First-principles data

A neutral N interstitial in Cr3GaC in Cmcm (30-atom cell) was studied in r2SCAN (remark: doubtful), where its electronic density of states near the Fermi level (within about 0.4 eV) equals 0.631 states/eV per atom, its spin polarization near the Fermi level equals 7.85 %, its net magnetic moment of the simulation cell (spin only) equals 9.499 μ_B and its largest atomic spin magnetic moment equals 2.375 μ_B.

HgCdOSe in Pca21, #29 was studied in r2SCAN, where its electronic density of states near the Fermi level (within about 0.4 eV) equals 0.222 states/eV per atom.

Within HSE06, TaTi5C4Si2 in P-3m1 is found to have an electronic density of states near the Fermi level (within about 0.4 eV) of 0.255 states/eV per atom.

V7NbB8 in C2, #5 was studied in PBEsol, where its electronic density of states near the Fermi level (within about 0.4 eV) equals 0.354 states/eV per atom and its mixing energy relative to VB and NbB in the I41/amd structure equals 30.48 meV atom⁻¹.

An As atom occupying a Ge lattice site (As_Ge) in In3IrCa3Ge2 in P31m, #157 (substitution level 1/6) was studied in r2SCAN, where its electronic density of states near the Fermi level (within about 0.4 eV) equals 0.477 states/eV per atom.

Within MS-B86bl, MnCrTa4 in P4/mmm, #123 is found to have an electronic density of states near the Fermi level (within about 0.4 eV) of 0.736 states/eV per atom.

A Sc atom occupying a Zr lattice site (Sc_Zr) in CoZr2 in I4/mcm, #140 (substitution level 1/16) was studied in HSE06, where its electronic density of states near the Fermi level (within about 0.4 eV) equals 0.721 states/eV per atom.

A Pb atom occupying a Sb lattice site (Pb_Sb) in GaHf6Sb2 in P-62m, #189 (substitution level 1/6) was studied in HSE06, where its electronic density of states near the Fermi level (within about 0.4 eV) equals 0.301 states/eV per atom.

Within HSE12s, the neutral Ti vacancy (V_Ti) in ZnNbTi2 in P4/mmm, #123 (32-atom supercell) is found to have an electronic density of states near the Fermi level (within about 0.4 eV) of 0.805 states/eV per atom.

A Ta atom occupying a vanadium lattice site (Ta_V) in VTi5N3 in Cmmm, #65 (substitution level 1/4) was studied in PBEsol, where its electronic density of states near the Fermi level (within about 0.4 eV) equals 0.526 states/eV per atom.

Within r²SCAN+SOC, SnZnBa in P63/mmc, #194 is found to have an electronic density of states near the Fermi level (within about 0.4 eV) of 0.279 states/eV per atom.

A neutral V-on-Hf antisite in HfV2Ga4 in I4/mmm (28-atom cell) was studied in PBEsol, where its electronic density of states near the Fermi level (within about 0.4 eV) equals 0.531 states/eV per atom, its spin polarization near the Fermi level equals 4.04 %, its net magnetic moment of the simulation cell (spin only) equals 0.643 μ_B and its largest atomic spin magnetic moment equals 0.894 μ_B.

Within HSE06, a Hg atom occupying a Zn lattice site (Hg_Zn) (next to 8 Pt and 4 Zn) in Zn3Pt5 in Cmmm, #65 (8.33% Hg doping) is found to have an electronic density of states near the Fermi level (within about 0.4 eV) of 0.399 states/eV per atom.

Within r²SCAN-L, a neutral Mg-on-Pd antisite (8-fold site) in Mg2Pd4In3 in P-3m1 (36-atom cell) is found to have an electronic density of states near the Fermi level (within about 0.4 eV) of 0.335 states/eV per atom.

Within HSE06, CoIn4 in R-3m is found to have an electronic density of states near the Fermi level (within about 0.4 eV) of 0.336 states/eV per atom.

GaSrBa2 in P4/mmm, #123 was studied in r²SCAN+SOC, where its electronic density of states near the Fermi level (within about 0.4 eV) equals 0.961 states/eV per atom.

Within PBEsol, Bi substituting for Ga in Ta2GaC MAX phase in P63/mmc (1 in 8) is found to have an electronic density of states near the Fermi level (within about 0.4 eV) of 0.391 states/eV per atom.

A P atom occupying an As lattice site (P_As) (site 2 of 2) in La6GeAs3S2 in P-1, #2 (substitution level 1/9) was studied in LDA, where its electronic density of states near the Fermi level (within about 0.4 eV) equals 0.281 states/eV per atom.

NaCl-type GaTe was studied in MS-B86bl, where its electronic density of states near the Fermi level (within about 0.4 eV) equals 0.379 states/eV per atom.

Within optB88-vdW, the neutral Pt vacancy (V_Pt) (5-fold site) in PdPt3Ca2Si4 in C222, #21 (30-atom supercell) is found to have an electronic density of states near the Fermi level (within about 0.4 eV) of 0.439 states/eV per atom.

An Ag atom occupying a Mn lattice site (Ag_Mn) in B2 PdMn in Pm-3m, #221 (12.5% Ag doping) was studied in r2SCAN (remark: not the ground state), where its electronic density of states near the Fermi level (within about 0.4 eV) equals 0.414 states/eV per atom, its spin polarization near the Fermi level equals -35.75 %, its net magnetic moment of the simulation cell (spin only) equals 32.12 μ_B and its largest atomic spin magnetic moment equals 4.301 μ_B.

AgCrTi2 in P4/mmm, #123 was studied in r2SCAN, where its electronic density of states near the Fermi level (within about 0.4 eV) equals 0.886 states/eV per atom.

Within r2SCAN, Si substituting for Ga in Sc2ZrGa2 in P4/mbm (1 in 12) is found to have an electronic density of states near the Fermi level (within about 0.4 eV) of 1.040 states/eV per atom.

Ru3PtPd2Si3 in Pm was studied in r²SCAN+SOC, where its electronic density of states near the Fermi level (within about 0.4 eV) equals 0.644 states/eV per atom.

SnInZr2 in P4/mmm, #123 was studied in HSE06, where its electronic density of states near the Fermi level (within about 0.4 eV) equals 0.419 states/eV per atom.

Within HSE06, Pb substituting for Ge (site 3 of 3) in Sr4SiGe3 in Pmm2 (1 in 12) is found to have an electronic density of states near the Fermi level (within about 0.4 eV) of 0.304 states/eV per atom.

Within HSE06, an Au atom occupying an In lattice site (Au_In) (4-fold site) in ordered BaMg2In1.5Ga0.5 in C222, #21 (substitution level 1/9) is found to have an electronic density of states near the Fermi level (within about 0.4 eV) of 0.490 states/eV per atom.

Within HSE06, Cu2Lu2O5 in C2/m, #12 is found to have an electronic density of states near the Fermi level (within about 0.4 eV) of 0.174 states/eV per atom.

Cu substituting for Rh in TiRh3 in Pm-3m (16.7% Cu) was studied in PBEsol, where its electronic density of states near the Fermi level (within about 0.4 eV) equals 0.832 states/eV per atom.

Al4Co3Pt in Im-3m, #229 was studied in HSE06, where its electronic density of states near the Fermi level (within about 0.4 eV) equals 0.229 states/eV per atom, its spin polarization near the Fermi level equals -1.24 % and its largest atomic spin magnetic moment equals 1.348 μ_B.

Within r2SCAN, Nb2Cu3Al in P63/mmc is found to have an electronic density of states near the Fermi level (within about 0.4 eV) of 0.780 states/eV per atom, a spin polarization near the Fermi level of -41.59 % and a largest atomic spin magnetic moment of 0.630 μ_B.

Within r2SCAN, an As atom occupying a Si lattice site (As_Si) (3-fold site) in PtZrSi2 in Cmcm, #63 (substitution level 1/36) is found to have an electronic density of states near the Fermi level (within about 0.4 eV) of 0.232 states/eV per atom.